We ran DFT-PBEsol on the (010) face of V3S4 (trivanadium tetrasulfide) (space group C2/m, No. 12) (7.9 Å film) (remark: not the ground state) and found that its surface energy σ is 1.21 J/m2.